Simulation summary

Q: What does PBEsol give for PmAl$_{2}$Ge$_{2}$ (P$\bar{3}$m1)?
A: The shear modulus is 37 GPa and the Young modulus is 96 GPa.